crystal	symmetry	system	functional	remark	result
rhombohedral Ga2Se2Te	R-3m	+1% biaxial strain in the (0001) plane	MGGAC	-	electronic DOS in a window of about ±0.2 eV centered on the Fermi energy 0.225 states/eV per atom
Ti4AuZnC2	P-6m2	-	DFT (PBEsol)	doubtful: the average over energy may be far from the value at the Fermi level itself, and can even change the other way	electronic DOS in a window of about ±0.2 eV centered on the Fermi energy 0.711 states/eV per atom
tetragonal VTiSi	P4/nmm	+1% uniaxial strain along [100]	r2SCAN+rVV10	-	electronic DOS in a window of about ±0.2 eV centered on the Fermi energy 0.504 states/eV per atom
W5TaAl2	P-4m2	-	r2SCAN+SOC	-	electronic DOS in a window of about ±0.2 eV centered on the Fermi energy 0.303 states/eV per atom
rhombohedral Pd3La2Ge	R-3m	-	DFT (PBEsol)	-	electronic DOS in a window of about ±0.2 eV centered on the Fermi energy 0.669 states/eV per atom; arithmetic mean of the Voigt and Reuss shear moduli 33.64 GPa; Young's modulus E in the Hill approximation 92.04 GPa; elastic constant C11 183.4 GPa; elastic constant C12 74.04 GPa; elastic constant C13 89.37 GPa
ZrAl3-type InPd3	I4/mmm	-	r2SCAN meta-GGA	doubtful: the average over energy may be far from the value at the Fermi level itself, and can even change the other way	electronic DOS in a window of about ±0.2 eV centered on the Fermi energy 0.309 states/eV per atom
tetragonal Al3Ag2	I4/mmm	on the lattice of Ru2Al3	optB88-vdW	-	electronic DOS in a window of about ±0.2 eV centered on the Fermi energy 0.403 states/eV per atom
tetragonal WTaN	P4/nmm	-	r2SCAN meta-GGA	-	electronic DOS in a window of about ±0.2 eV centered on the Fermi energy 0.246 states/eV per atom; intraband plasma frequency ωp (isotropic average) 5.353 eV; ωp (basal plane) 6.369 eV; free-carrier plasma energy in the c direction 2.200 eV; product of resistivity and electron mean free path, averaged over directions 14.04 10⁻¹⁶ Ω m²; basal-plane resistivity scaling figure of merit (ρ0λ) 9.969 10⁻¹⁶ Ω m²
ReB2-type RuB2	P63/mmc	+2% uniaxial strain along [0001], other dimensions held	HSE06 hybrid DFT	doubtful	electronic DOS in a window of about ±0.2 eV centered on the Fermi energy 0.223 states/eV per atom
cubic CdScLaMg	F-43m	+2% uniaxial strain along [100], other dimensions held	DFT (PBEsol)	-	electronic DOS in a window of about ±0.2 eV centered on the Fermi energy 1.236 states/eV per atom; average vF 2.418 10⁵ m/s; strain energy per atom 2.867 meV per atom; uniaxial tensile stress (negative in compression) 1.741 GPa
tetragonal In2ScBa	P4/mmm	-	r2SCAN meta-GGA	-	electronic DOS in a window of about ±0.2 eV centered on the Fermi energy 0.718 states/eV per atom; average vF 4.255 10⁵ m/s
trigonal MoSi4C5	P3m1	-	DFT-LDA	-	electronic DOS in a window of about ±0.2 eV centered on the Fermi energy 0.161 states/eV per atom
hexagonal ZrO	-	+1.6% uniaxial strain along [1-100]	LAK	-	electronic DOS in a window of about ±0.2 eV centered on the Fermi energy 0.027 states/eV per atom; strain energy per atom 2.608 meV per atom; uniaxial tensile stress (negative in compression) 4.527 GPa
tetragonal Nb2HfN	P4/nmm	+2% biaxial strain in the (001) plane	HSE06 hybrid DFT	doubtful: the average over energy may be far from the value at the Fermi level itself, and can even change the other way	electronic DOS in a window of about ±0.2 eV centered on the Fermi energy 0.564 states/eV per atom
tetragonal TlCuMg4	I422	-	r2SCAN meta-GGA	-	electronic DOS in a window of about ±0.2 eV centered on the Fermi energy 0.355 states/eV per atom
tetragonal AlCu2	I4/mmm	on the lattice of Au2Al	vdW-DF3-opt2	-	electronic DOS in a window of about ±0.2 eV centered on the Fermi energy 0.329 states/eV per atom; average vF 9.532 10⁵ m/s
tetragonal Ni2Ag2AsP	P4mm	-	DFT (PBEsol)	-	electronic DOS in a window of about ±0.2 eV centered on the Fermi energy 0.692 states/eV per atom; elastic constant C11 162.3 GPa; elastic constant C12 99.67 GPa; elastic constant C13 108.4 GPa; elastic constant C33 190.1 GPa; elastic constant C44 -8.03 GPa
tetragonal Ir2RuW	P4/mmm	on the lattice of WRuNi2	DFT-LDA	-	electronic DOS in a window of about ±0.2 eV centered on the Fermi energy 0.447 states/eV per atom; average vF 6.321 10⁵ m/s
NbW	Pm-3m	-	HSE06 hybrid DFT	-	electronic DOS in a window of about ±0.2 eV centered on the Fermi energy 0.609 states/eV per atom; average vF 8.015 10⁵ m/s
MgRuGa	Pmmm	-	DFT-LDA	-	electronic DOS in a window of about ±0.2 eV centered on the Fermi energy 0.584 states/eV per atom; average vF 4.570 10⁵ m/s
monoclinic SnCuAu2	Pm	-	DFT (PBEsol)	-	electronic DOS in a window of about ±0.2 eV centered on the Fermi energy 0.326 states/eV per atom; arithmetic mean of the Voigt and Reuss shear moduli 19.08 GPa; Young's modulus E in the Hill approximation 53.23 GPa; intraband plasma frequency ωp (isotropic average) 6.909 eV; product of resistivity and electron mean free path, averaged over directions 11.00 10⁻¹⁶ Ω m²; isotropic Poisson ratio (VRH) 0.395
tetragonal In3AuTa4	P4/mmm	-	HSE06 hybrid DFT	-	electronic DOS in a window of about ±0.2 eV centered on the Fermi energy 0.421 states/eV per atom
orthorhombic WTi2Si6	C222	-	rVV10	-	electronic DOS in a window of about ±0.2 eV centered on the Fermi energy 0.279 states/eV per atom
PdPt2Te3Se3	R3	-	r2SCAN+rVV10	-	electronic DOS in a window of about ±0.2 eV centered on the Fermi energy 0.368 states/eV per atom
tetragonal Cu5Cr	P4/mmm	-	DFT-LDA	not the ground state; doubtful	electronic DOS in a window of about ±0.2 eV centered on the Fermi energy 0.502 states/eV per atom
AgCoB	P4/nmm	on the lattice of MgCoB	DFT-LDA	-	electronic DOS in a window of about ±0.2 eV centered on the Fermi energy 0.451 states/eV per atom
LuTiN2	R-3m	-	r2SCAN-L	-	electronic DOS in a window of about ±0.2 eV centered on the Fermi energy 0.361 states/eV per atom; average vF 5.249 10⁵ m/s
tetragonal NiYSi	P4/nmm	-	OFR2	-	electronic DOS in a window of about ±0.2 eV centered on the Fermi energy 0.873 states/eV per atom
orthorhombic AuPtIrZr	Pmmm	-	HSE06 hybrid DFT	-	electronic DOS in a window of about ±0.2 eV centered on the Fermi energy 0.092 states/eV per atom; arithmetic mean of the Voigt and Reuss shear moduli 108.4 GPa; Young's modulus E in the Hill approximation 281.5 GPa; isotropic Poisson ratio (VRH) 0.299; polycrystalline P-wave velocity 4.691 km s⁻¹; transverse wave speed cT in a polycrystalline solid 2.513 km s⁻¹
rhombohedral In4SSe3Te2	R3m	on the lattice of Sb4SSe3Te2	r2SCAN+D3(BJ)	-	electronic DOS in a window of about ±0.2 eV centered on the Fermi energy 0.146 states/eV per atom
cubic CuRhScSi	F-43m	-	HSE06 hybrid DFT	-	electronic DOS in a window of about ±0.2 eV centered on the Fermi energy 0.417 states/eV per atom; average vF 5.561 10⁵ m/s
Ba2SrRuO6	I4/m	-1.5% biaxial strain in the (001) plane	r2SCAN+D3(BJ)	not the ground state	electronic DOS in a window of about ±0.2 eV centered on the Fermi energy 0.404 states/eV per atom; spin polarisation of the electronic states near the Fermi level 99.99 %; maximum spin magnetic moment on a single atom 1.180 μB